First-principles data

| compound | space group | system | theory | net spin on the atom (in its Voronoi cell) [electrons] |
|---|---|---|---|---|
| ZrHfO<sub>4</sub> | Pc, #7 | N<sub>O</sub>-Y<sub>Hf</sub> pair, polar orthorhombic phase, Hf and Zr in alternate (001) planes, charge +3, spin 1/2, on the O site with 2 Hf and 1 Zr at a mean 2.11 Å, about C1 symmetry, nucleus: Hf with 7 O at 2.07 to 2.34 Å, 3.19 Å from the atom with the most spin | DD-PBE0 on HSE06 geometries | 0.008 |